According to DFT-HSE06, a pair made of Mg substituting for Si and vanadium substituting for Si in 4H-CSi [P6$_3$mc] (4H, charge state +1, S = 1, Si(h) and Si(k) sites, approx. Cs symmetry) (remark: such values missed their lab check; not corrected for spin contamination) has a ZFS parameter D (spin-spin only) of 1483 MHz and an absolute value of the rhombic ZFS parameter E (spin-spin part) of 233 MHz.
According to PBEsol on HSE06 geometries, a pair made of N substituting for P and the Ga vacancy in zinc-blende GaP [F$\bar{4}$3m] (q = -1, S = 1, approx. C3v) (remark: such values missed their lab check; not corrected for spin contamination) has a ZFS parameter D (spin-spin only) of 727 MHz and an absolute value of the rhombic ZFS parameter E (spin-spin part) of 0.00 MHz.